First-principles data

compound; symmetry; system; method; remark; result
LaSi2; I4_1/amd, tetragonal; Si lattice sites left vacant at random, 9% of Si sites, equivalent to 6.2 per 100 total lattice sites; r2SCAN on PBEsol geometries; from only one cell; g(EF), electronic density of states per atom at the Fermi level 0.42 states/(eV atom)
NiSi2; Fm-3m; randomly placed W atoms on Ni sites, 5.8 per 100 lattice sites, or 17% of the Ni sites; r2SCAN on PBEsol geometries; -; g(EF), electronic density of states per atom at the Fermi level 0.21 states/(eV atom)
Ir; Fm-3m, cubic; randomly distributed Re_Ir substitutional defects, c = 2.9/100 per lattice site; GGA-PBEsol; -; g(EF), electronic density of states per atom at the Fermi level 0.87 states/(eV atom)
Cu; Fm-3m, cubic; randomly distributed Ta_Cu substitutional defects, c = 5.8/100 per lattice site; r2SCAN on PBEsol geometries; -; g(EF), electronic density of states per atom at the Fermi level 0.37 states/(eV atom)
Al3Sc; Pm-3m; free-standing 3.07 nm thick (111) film, 13 atomic layers, with 3.5 F atoms/nm² adsorbed in an ordered layer on the top face; r²SCAN; -; N(EF) per atom of the conductor 0.327 states/(eV atom)
Co2Si; Pnma, orthorhombic; Si lattice sites left vacant at random, starting from ferromagnetic order, with defects on 9% of silicon positions, or 3.1 out of 100 sites in the crystal; LDA on PBEsol geometries; any ferromagnetism of this host is weak, and may not be real; g(EF), electronic density of states per atom at the Fermi level 1.2 states/(eV atom)
Ni5Al3; Cmmm; randomly placed Ni atoms on Al sites, 6.2 per 100 lattice sites, or 17% of the Al sites, begun with parallel moments; LDA on PBEsol geometries; -; g(EF), electronic density of states per atom at the Fermi level 0.50 states/(eV atom)
HfN; Fm-3m, cubic; unsupported (100) film with a thickness of 0.68 nm, made, 3-layer slab; r²SCAN; -; g(EF), electronic density of states per atom at the Fermi level 0.329 states/(eV atom)
NiAl; Pm-3m; randomly placed B atoms on Al sites, 11.8 per 100 lattice sites, or 24% of the Al sites; r2SCAN on PBEsol geometries; "the lattice partly rebuilt itself on relaxing; not fully relaxed"; g(EF), electronic density of states per atom at the Fermi level 0.34 states/(eV atom)
AuAl2; Fm-3m; free-standing 0.42 nm thick (110) film, 2 atomic layers; PBEsol on rescaled r2SCAN geometries; -; g(EF), electronic density of states per atom at the Fermi level 0.345 states/(eV atom)
Ru; P6_3/mmc, hexagonal; randomly distributed Ga_Ru substitutional defects, c = 12.0/100 per lattice site; GGA-PBEsol; -; g(EF), electronic density of states per atom at the Fermi level 0.85 states/(eV atom)
NbP; I4_1md, tetragonal; unsupported (112) film with a thickness of 1.75 nm, made, Nb-terminated upper face, dissimilar lower face, 16 atomic layers; RPBE on rescaled r2SCAN geometries; functionals differ widely on its moments; g(EF), electronic density of states per atom at the Fermi level 0.291 states/(eV atom)